{"formula": "Ni4FeMn3", "sg": "P2/m", "xc": "PET-OMat-S (machine-learned potential)", "wavenumber of the lowest-lying optical phonon at the Brillouin zone centre (negative if imaginary) [cm^-1]": 43.09}
{"formula": "Al4AgLi3O8", "sg": "R-3m", "xc": "PBEsol", "wavenumber of the lowest-lying optical phonon at the Brillouin zone centre (negative if imaginary) [cm^-1]": -106.3, "average ε_∞": 3.552, "orientationally averaged refractive index in the long-wavelength limit": 1.885, "optical anisotropy Δn (n_e − n_o)": 0.006}
{"formula": "ZnKRbSe", "sg": "F-43m", "xc": "AM05+U", "wavenumber of the lowest-lying optical phonon at the Brillouin zone centre (negative if imaginary) [cm^-1]": 55.20}
{"formula": "Nb4O5", "sg": "I4/m", "xc": "MACE-MPA-0 (machine-learned potential)", "wavenumber of the lowest-lying optical phonon at the Brillouin zone centre (negative if imaginary) [cm^-1]": 77.54}
{"formula": "C6Cl8O4", "sg": "P-1", "xc": "SevenNet-0+D3(BJ) (machine-learned potential)", "remark": "doubtful: it relaxed to a cell whose proportions differ from the given one's by over 8%", "wavenumber of the lowest-lying optical phonon at the Brillouin zone centre (negative if imaginary) [cm^-1]": 34.05}
{"formula": "PdAg2Zn2", "sg": "R-3m", "xc": "PET-OMat-S (machine-learned potential)", "wavenumber of the lowest-lying optical phonon at the Brillouin zone centre (negative if imaginary) [cm^-1]": 97.22}
{"formula": "CsBrF2", "sg": "R-3m", "xc": "SevenNet-l3i5 (machine-learned potential)", "remark": "doubtful: it relaxed to a cell whose proportions differ from the given one's by over 8%", "wavenumber of the lowest-lying optical phonon at the Brillouin zone centre (negative if imaginary) [cm^-1]": 35.40}
{"formula": "Ag4Cu4Co", "sg": "I4/mmm", "xc": "PET-OMat-S (machine-learned potential)", "remark": "not the ground state", "wavenumber of the lowest-lying optical phonon at the Brillouin zone centre (negative if imaginary) [cm^-1]": 77.54}
{"formula": "Al5PAs2Sb2", "sg": "I-4m2", "xc": "PET-OMAD-S+D3(BJ) (machine-learned potential)", "wavenumber of the lowest-lying optical phonon at the Brillouin zone centre (negative if imaginary) [cm^-1]": 53.38}
{"formula": "BaCaHgP2", "sg": "Cmc21", "xc": "PET-OMat-S (machine-learned potential)", "wavenumber of the lowest-lying optical phonon at the Brillouin zone centre (negative if imaginary) [cm^-1]": 49.02}
{"formula": "Bi2ScSb", "sg": "Cmc2_1", "xc": "PBEsol", "wavenumber of the lowest-lying optical phonon at the Brillouin zone centre (negative if imaginary) [cm^-1]": 31.66}
{"formula": "Ti2SbBi", "sg": "R-3m", "xc": "PBEsol", "wavenumber of the lowest-lying optical phonon at the Brillouin zone centre (negative if imaginary) [cm^-1]": 111.8}